{"compound": "ordered Ga0.8Al0.2", "space_group": "C2/m", "method": "r²SCAN", "density of states within about 0.2 eV of the Fermi level [states/eV per atom]": 0.369}
{"compound": "CuAlSe2", "space_group": "P3m1", "method": "r²SCAN", "density [g/cm³]": 4.714, "mean distance to the nearest neighbour [Å]": 2.365, "lattice constant a [Å]": 3.947, "lattice constant c [Å]": 6.486, "mean distance from the Al site to its 4 nearest neighbours [Å]": 2.459, "observed": "CuAlSe2 (chalcopyrite, I-42d): density = 4.7 g/cm³"}
{"compound": "SeOF2", "space_group": "Pca21", "system": "at 2 GPa", "method": "HSE06+D3(BJ)", "calculated band gap [eV]": 5.29}
{"compound": "YCu5Te", "space_group": "P4/mmm", "method": "r²SCAN", "density of states within about 0.2 eV of the Fermi level [states/eV per atom]": 0.434}
{"compound": "ZrAgPdAl", "space_group": "I-4m2", "system": "with the lattice vectors of ZrRhPdAl", "method": "PBEsol", "resistivity times mean free path, ρλ (in the basal plane) [10⁻¹⁶ Ω m²]": 18.05, "resistivity times mean free path, ρλ (along c) [10⁻¹⁶ Ω m²]": 28.56}
{"compound": "PtRh2Cu", "space_group": "Cmmm", "method": "HSE03", "density of states within about 0.2 eV of the Fermi level [states/eV per atom]": 0.983, "mean Fermi velocity [10⁵ m/s]": 4.087}
{"compound": "Cs2KRbPt2C4", "space_group": "Cm", "system": "-1% biaxial strain in the (010) plane", "method": "r²SCAN", "lowest optical phonon at the zone centre (negative if imaginary) [cm⁻¹]": 25.33}
{"compound": "ordered Hg0.4Zn0.6S0.2Se0.8", "space_group": "R3m", "system": "+2.4% isotropic strain within the (11-20) plane", "method": "vdW-DF-C09", "volume [Å³/atom]": 24.6}
{"compound": "Al3NP2", "space_group": "P-4m2", "system": "+3% [001] uniaxial strain", "method": "PBEsol+D3", "remark": "doubtful: the gap is so narrow that the bands may be crossed or inverted", "calculated smallest direct gap [eV]": 0.152}
{"compound": "LaYBi2O4Se2", "space_group": "Amm2", "method": "PBEsol", "static permittivity": 45.8}
{"compound": "ordered LiGeAs0.5P0.5", "space_group": "Pm", "method": "RPA@r2SCAN", "remark": "doubtful: the cell and its end members may not have kept one structure", "energy of mixing from LiGeP and LiGeAs in the R3m structure [meV/atom]": 7.697}
{"compound": "KZrF5", "space_group": "Immm", "system": "-1.5% isotropic strain within the (001) plane", "method": "LDA", "calculated smallest direct gap [eV]": 6.028}